Ga(NMe2)3 adsorbed on α-cristobalite SiO2(101) with 4.9 single silanols per nm², coverage 0.61 per nm², reacted: GaC6H19N3 (with H from the surface, on O) by ωB97M-V//r2SCAN+rVV10 (remark: the same calculation in r2SCAN+rVV10 missed its lab check; counts from the monomer, though the vapour can be largely dimers; other products may be lower) → reactive chemisorption energy, gas-phase reference (negative = exothermic) -2.55 eV
OH/GaN(0001) with NH2 and NH3 on the top-layer Ga atoms in a 3:1 ratio, coverage 0.95 per nm², reacted: OH2 (with H from the surface, unbound) by RPBE-D3//r2SCAN+rVV10 (remark: not checked against measurements; the slab has an unscreened polarization field; other products may be lower) → reactive chemisorption energy, gas-phase reference (negative = exothermic) -1.06 eV
SiHCl3 adsorbed on Mo(110)-(2×1)-O with 0.5 ML O in threefold hollows, coverage 0.89 per nm², reacted: split into SiHCl2 (on O) and Cl (on Mo), 1 Si-Cl bond opened by r2SCAN+rVV10 (remark: not checked against measurements; other products may be lower) → reactive chemisorption energy, gas-phase reference (negative = exothermic) -2.03 eV
O2 adsorbed on bare Al(111), coverage 0.91 per nm², reacted: split into 2 × O (on Al), 1 O-O bond opened by vdW-DF2 (remark: the same calculation in r2SCAN+rVV10 missed its lab check) → reactive chemisorption energy, gas-phase reference (negative = exothermic) -9.64 eV